HfZrO4 (P21), Rh on Zr's site, an ordered alloy by HSE06 => distance from the Rh atom to its nearest neighbour, O (charge 0) 1.95 Å, displacement of the Rh atom from the lattice site (charge 0) 0.28 Å, distance from the Rh atom to its nearest neighbour, O (charge -1) 2.00 Å, displacement of the Rh atom from the lattice site (charge -1) 0.37 Å, distance from the Rh atom to its nearest neighbour, O (charge -2) 2.06 Å, displacement of the Rh atom from the lattice site (charge -2) 0.35 Å
cubic scandium oxide (Ia-3), Rh_Sc defect, at the 8a Wyckoff position with 6 O nearest neighbours, average distance 2.12 Å by DD-RSH-CAM => distance from the Rh atom to its nearest neighbour, O (charge +4) 1.88 Å, displacement of the Rh atom from the lattice site (charge +4) 0.00 Å, distance from the Rh atom to its nearest neighbour, O (charge +2) 1.95 Å, displacement of the Rh atom from the lattice site (charge +2) 0.00 Å, distance from the Rh atom to its nearest neighbour, O (charge +1) 1.98 Å, displacement of the Rh atom from the lattice site (charge +1) 0.00 Å
tetragonal perovskite barium titanate, Rh_Ba defect by r2SCAN (remark: the perfect host is probably unstable at 0 K) => distance from the Rh atom to its nearest neighbour, O (charge 0) 2.00 Å, displacement of the Rh atom from the lattice site (charge 0) 1.38 Å, distance from the Rh atom to its nearest neighbour, O (charge -1) 2.07 Å, displacement of the Rh atom from the lattice site (charge -1) 1.64 Å